Q: What does r²SCAN+rVV10 give for HfCp(NMe2)3 adsorbed on bare Si(100), with buckled dimers (p(2×2)) (coverage 0.85 per nm², intact) (remark: partly dissociated, with a bond stretched by over 18%)?
A: The adsorbate-induced shift of the vacuum level is -1.67 eV.